When FeOsAl4 in Pmc21 is calculated with PET-OMat-S (machine-learned potential), the elastic Debye temperature θD is 447.4 K.
We ran PBEsol on TaWO4 in Pmn21 and found that its elastic Debye temperature θD is 518.4 K.
We ran PET-OMat-S (machine-learned potential) on Ru12Al2Ga in I4/m and found that its elastic Debye temperature θD is 403.1 K.
When LaScZnIn in P42/mmc is calculated with PBEsol, the elastic Debye temperature θD is 189.3 K.
When Fe5Mn2Ni5 in C2/m is calculated with PET-OMat-S (machine-learned potential), the elastic Debye temperature θD is 467.0 K.
We ran r2SCAN on Co2ZnSi in Cmmm and found that its elastic Debye temperature θD is 501.3 K.
We ran EAM (force field) on Ag2Au7Cu in Pm and found that its elastic Debye temperature θD is 185.8 K.
When In2GaP2As in Cm is calculated with PET-OMAD-S+D3(BJ) (machine-learned potential), the elastic Debye temperature θD is 287.4 K.
When CaZnO2 in Pnma is calculated with rigid-ion Morse (force field), the elastic Debye temperature θD is 534.1 K.
When Pt5PdCo2Ni4 in Imm2 is calculated with EAM (force field), the elastic Debye temperature θD is 280.3 K.
When Mn7CrCo in Fmm2 is calculated with MEAM (force field), the elastic Debye temperature θD is 348.0 K.
When MoSi3C4 in Cm is calculated with PBEsol, the elastic Debye temperature θD is 770.5 K.
We ran PBEsol on Hf2ZrIn3 in Cmmm and found that its elastic Debye temperature θD is 279.5 K.
We ran PET-OMat-S (machine-learned potential) on Ga4Al2P3Sb2As in R3 and found that its elastic Debye temperature θD is 333.3 K.
We ran PBEsol on CoPdSb2 in P-3m1 and found that its elastic Debye temperature θD is 302.1 K.
When MgAg2TiSe4 in I-4 is calculated with PBEsol, the elastic Debye temperature θD is 161.4 K.
When Sc6S5 in C2/m is calculated with r2SCAN, the elastic Debye temperature θD is 485.8 K.
We ran r2SCAN on Mg2CdSc6In3 in C2/m and found that its elastic Debye temperature θD is 340.1 K.
When In6NSb3As2 in Cm is calculated with PET-MAD-S 1.6 (machine-learned potential), the elastic Debye temperature θD is 212.1 K.
We ran MACE-MPA-0 (machine-learned potential) on Y5SiTe5 in C2/m and found that its elastic Debye temperature θD is 255.2 K.
We ran r2SCAN on Mg3ZnCd2Se3Te3 in Cm and found that its elastic Debye temperature θD is 207.9 K.
When Rh5CuAl6 in Immm is calculated with PBEsol, the elastic Debye temperature θD is 450.1 K.
We ran SevenNet-0 (machine-learned potential) on LaNiPt3Ga6 in P-6m2 and found that its elastic Debye temperature θD is 185.4 K.
We ran PBEsol on Ta3TiC3Si in Cm and found that its elastic Debye temperature θD is 436.1 K.
When AgAuIn4 in I422 is calculated with PET-OMat-S (machine-learned potential), the elastic Debye temperature θD is 114.2 K.
When AgAuS2 in C2/m is calculated with PBEsol, the elastic Debye temperature θD is 165.5 K.
We ran EAM (force field) on AgPtCu10 in I4/mmm and found that its elastic Debye temperature θD is 258.0 K.
We ran r2SCAN on Cs3RbPd2H8 in P-4 and found that its elastic Debye temperature θD is 141.3 K.
When Ni3Pt5Si4 in I-42m is calculated with PET-OMat-S (machine-learned potential), the elastic Debye temperature θD is 268.1 K.
When Ag2Te2S in C2/m is calculated with r2SCAN, the elastic Debye temperature θD is 131.2 K.
We ran PBEsol on TeSeO4 in C2221 and found that its elastic Debye temperature θD is 268.5 K.
When Ti3Pd7 in C2/m is calculated with PBEsol, the elastic Debye temperature θD is 390.0 K.